Compound; Symmetry; System; Method; Wavenumber of the lowest-lying optical phonon at the Brillouin zone centre (negative if imaginary) [cm⁻¹]
SnSi7; P-43m, cubic; -; PET-OMAD-S (machine-learned potential); 82.78
Au3CuNi2Sn2; Amm2, orthorhombic; -; PET-OMat-S (machine-learned potential); 43.04
SiGe3; P-4m2, tetragonal; +2.4% (001) biaxial strain; DFT (LDA); 90.83
lanthanum orthotantalate (LaTaO4); P2/c, monoclinic; +1% axial strain in the [001] direction; DFT (PBEsol); 102.3